DFT results

| Compound | Symmetry | Case | Theory | Electronic density of states near the Fermi level (within about 0.2 eV) [states/eV per atom] |
|---|---|---|---|---|
| cubic ZnRhRuTi(110) surface | F-43m | thickness t = 8.5 Å | DFT-PBEsol | 0.632 |